DFT results

ωB97X-D3(BJ) gives gaseous CuCl(PH3)⁻ (doublet, anion of: chloro(phosphine)copper) a Hirshfeld partial charge on copper of -0.02 e, a Hirshfeld partial charge on chlorine of -0.56 e, a Hirshfeld fragment charge q(phosphine) of -0.42 e, an unpaired spin population on copper from Hirshfeld analysis of 0.32, an unpaired spin population on chlorine from Hirshfeld analysis of 0.03 and a Hirshfeld spin population of the coordinated phosphine of 0.65.